Calculated properties

[r2SCAN meta-GGA] AuLa3O6 in P2/m: lattice constant a = 3.988 Å, lattice constant c = 6.976 Å, density = 7.599 g/cm³